Calculated properties

We ran r²SCAN+SOC on SrMg$_{2}$In$_{6}$(100) surface [Immm] (6.7 Å thin film) (remark: doubtful: the cells may differ in a second way, such as a distortion that only some of them made, so their differences needn't come from the stated change) and found that its DOS within ~0.2 eV of E$_{F}$ is 0.529 states/eV per atom.
We ran BEEF-vdW on Hf$_{3}$CoGa$_{3}$ [C2/m] and found that its DOS within ~0.4 eV of E$_{F}$ is 0.688 states/eV per atom.